Simulation summary

Within HSE06@PBE, neutral Al on the Ga site in rhombohedral InGaAl2O6 (space group R3) (40-atom host supercell) is found to have a calculated largest energy gap near the Fermi level of 4.975 eV and a calculated highest occupied to lowest unoccupied eigenvalue gap of 4.975 eV.